Task: estimate the SevenNet-l3i5 (machine-learned potential) result for tetragonal MnCo<sub>2</sub>InGa<sub>2</sub> (space group I4/mmm, No. 139).
Answer: K<sub>0</sub> 99 GPa